Simulation summary

Mg(C10H12N2O8)(H2O)²⁻ ion in water solution, distorted octahedral, singlet, ligand bound by 2 amine N and 3 carboxyl O; ligand, in any protonation state: ethylenediaminetetraacetate; ωB97M-V/SMD//B3LYP-D4 with no outer waters; lowest Wiberg bond order from Mg to the ligand's carboxyl O: 0.10; highest Wiberg bond order from Mg to the ligand's carboxyl O: 0.11; lowest Wiberg bond order from Mg to the ligand's amine N: 0.06; highest Wiberg bond order from Mg to the ligand's amine N: 0.07; Wiberg bond order from Mg to water: 0.10